First-principles data

[DFT (r2SCAN)] CuAg2AsS4 (I-4): effective mass of electrons = 0.13 mₑ
[HISS] Al3Ga4P7 (R3m): effective mass of electrons = 0.35 mₑ
[DFT-PBEsol] ZnCa3O4 (Pm): effective mass of electrons = 0.37 mₑ
[DFT (r2SCAN)] Sr3Na3P2Sb (P-62m): effective mass of electrons = 0.26 mₑ
[TASK] InSc2YN4 (I4/mmm): effective mass of electrons = 0.39 mₑ
[DFT (r2SCAN)] HgCdBe2S4 (I-4): effective mass of electrons = 0.27 mₑ
[DFT-PBEsol] TlCsSe (C2/m): effective mass of electrons = 0.48 mₑ
[DFT-PBEsol] Al3Ga2InP6 (Pmm2): effective mass of electrons = 0.34 mₑ
[HISS] K2SnZn2Te4 (C2/m) (remark: doubtful): effective mass of electrons = 0.30 mₑ
[r²SCAN+D3(BJ)-ATM] K2PdSe2 (Cmc21): effective mass of electrons = 0.66 mₑ
[hybrid DFT (HSE06)] La6TeS12 (R-3): effective mass of electrons = 0.44 mₑ
[DFT (r2SCAN)] PbNa2Cl4 (Cmmm) (remark: doubtful): effective mass of electrons = 0.70 mₑ
[DFT (r2SCAN)] Zn5Be2S5Te2 (R3m): effective mass of electrons = 0.22 mₑ
[DFT (r2SCAN)] Sn2HfSr2BaO9 (P3m1): effective mass of electrons = 0.32 mₑ
[rev-vdW-DF2] Au2BaSiTe3Se (Cm) (remark: doubtful: the gap is so narrow that the bands may be inverted): effective mass of electrons = 0.09 mₑ
[DFT-PBEsol] SrThRbCsS4 (P2/m): effective mass of electrons = 0.65 mₑ
[r²SCAN+rVV10] ZrHf2S4Se2 (Cm) (remark: doubtful): effective mass of electrons = 0.60 mₑ
[WC] KLuTe2 (R-3m): effective mass of electrons = 0.44 mₑ
[vdW-DF2] Mg6Se4TeS (Cm): effective mass of electrons = 0.20 mₑ
[HSE06+D3(BJ)] Rh3P3I5Br (P31m): effective mass of electrons = 0.35 mₑ
[DFT (r2SCAN)] MgLiKS2 (I-4m2): effective mass of electrons = 0.32 mₑ
[DFT-PBEsol] B3N2P (Imm2): effective mass of electrons = 0.29 mₑ
[DFT (r2SCAN)] CsCuC2 (P4/mmm): effective mass of electrons = 0.44 mₑ
[DFT-PBEsol] InLiO2 (P3m1): effective mass of electrons = 0.33 mₑ
[WC] LaRbF4 (P4/mmm) (remark: doubtful): effective mass of electrons = 4.20 mₑ
[DFT (r2SCAN)] GaBP2 (P3m1): effective mass of electrons = 0.39 mₑ
[DFT-PBEsol] KGeP (P3m1): effective mass of electrons = 0.26 mₑ
[WC] AuSrBaAs (F-43m): effective mass of electrons = 0.13 mₑ
[DFT (r2SCAN)] HgLiRbSe2 (I-4m2): effective mass of electrons = 0.17 mₑ
[HISS+SOC] LaGaSe2 (P21): effective mass of electrons = 0.36 mₑ
[DFT (r2SCAN)] CsK2OBr (P4/mmm): effective mass of electrons = 0.39 mₑ
[DFT-PBEsol] BeZn4Se3Te2 (Imm2): effective mass of electrons = 0.12 mₑ